Computed values

With DFT (PBEsol), we obtain for Ti₂Zr₃Mg in P4/mmm (remark: without LO-TO splitting) a highest Γ-point phonon frequency of 237 cm⁻¹. With PET-OMat-S (machine-learned potential), we obtain for CuLa₆Se₅ in C2/m (remark: without LO-TO splitting) a highest Γ-point phonon frequency of 167 cm⁻¹. Calculations on RhCr in Cmmm with MACE-MPA-0 (machine-learned potential) (remark: without LO-TO splitting) yield a highest Γ-point phonon frequency of 251 cm⁻¹. With MEAM (force field), we obtain for Ni₂Fe₃Mn in C2/m (remark: without LO-TO splitting) a highest Γ-point phonon frequency of 274 cm⁻¹.